First-principles data

AgIrCu2Al2 (Fmm2, orthorhombic)
functional: HSE06
calculated band-gap energy: 0.00 eV

Ru8Sn (I4/mmm, tetragonal)
functional: GAM
calculated band-gap energy: 0.00 eV

Ni5GeS2 (I4/mmm)
functional: rev-vdW-DF2
calculated band-gap energy: 0.00 eV

La2CuAu3Sn4 (P-4m2, tetragonal)
functional: WC
calculated band-gap energy: 0.00 eV